Ru3Y2Si5 (space group Ibam)
functional: r2SCAN
atomic volume: 16 A^3/atom

MoTi (space group Cmmm)
functional: r2SCAN
atomic volume: 16 A^3/atom

Eu2BN2I (space group P21/m)
functional: r2SCAN
atomic volume: 23 A^3/atom

C16H14FeN5O3S (space group P-1)
functional: r2SCAN+rVV10
atomic volume: 10 A^3/atom

C18H6Ag2N14 (space group P21/c)
functional: r2SCAN+rVV10
atomic volume: 12 A^3/atom

IrV2N (space group R-3m)
functional: r2SCAN
atomic volume: 11 A^3/atom

Sn2Au2LaBa (space group P-3m1)
functional: r2SCAN
atomic volume: 29 A^3/atom

ScTi5C6 (space group C2/m)
functional: r2SCAN
atomic volume: 10 A^3/atom

ordered RbMg0.5Hg0.5I3 (space group P1)
functional: r2SCAN+rVV10
atomic volume: 41 A^3/atom

InCo2Sc2 (space group Cmmm)
functional: r2SCAN
atomic volume: 18 A^3/atom

CuYCaSe3 (space group P21/m)
functional: r2SCAN
atomic volume: 24 A^3/atom

Ga2AgZr2 (space group P4/mbm)
functional: r2SCAN
atomic volume: 19 A^3/atom